Fe3F8 (C2/m)
functional: r2SCAN+U
maximum local magnetic moment: 4.01 Bohr magnetons
μ0M: 0.50 T
energy of the lowest non-ferromagnetic order relative to the ferromagnetic state: -34 meV per magnetic atom

FeSc2Si2 (Immm)
functional: r²SCAN
maximum local magnetic moment: 1.94 Bohr magnetons
μ0M: 0.00 T
modulus of the electron spin polarization P(EF): 0.0 %
energy of the lowest non-ferromagnetic order relative to the ferromagnetic state: -73.2 meV per magnetic atom